Ga2TiO5 in Cmcm, No. 63 was studied in r²SCAN, where its wavenumber of the most intense infrared band equals 521 cm⁻¹, its highest infrared intensity among the vibrational modes equals 2508 km/mol, its total intensity of the IR-active modes equals 8722 km/mol and its highest polar LO phonon frequency equals 867 cm⁻¹.
V3MoS8 in Cm, No. 8 (at 300 kelvin) was studied in r²SCAN+rVV10 (remark: metallic, and in good metals electrons carry most of the heat; the lattice part leaves out scattering by electrons, so may be too high), where its lattice thermal conductivity κL equals 34 W m⁻¹ K⁻¹, its isotopically pure lattice thermal conductivity equals 36 W m⁻¹ K⁻¹, its phonon thermal conductivity for a grain size of 100 nm equals 18 W m⁻¹ K⁻¹, its phononic thermal diffusivity equals 17 mm²/s, its heat capacity at constant volume (Cv) equals 2.01 MJ/(m³ K) and its anharmonic phonon linewidth as a percentage of phonon frequency (weighted by heat capacity) equals 0.46.